DFT results

Formula & Case & Method & Nb-F distance (breaking bond) [Å] & Nb-F Mayer bond order (breaking bond) & H-O distance (breaking bond) [Å] & H-O Mayer bond order (breaking bond) & Nb-O distance (forming bond) [Å] & Nb-O Mayer bond order (forming bond) \\
\hline
the transition state of the gas-phase protolysis Nb(OH)F4 + H2O → Nb(OH)2F3 + HF & singlet path & ωB97X-D3(BJ) & 2.31 & 0.34 & 1.39 & 0.28 & 2.03 & 0.75 \\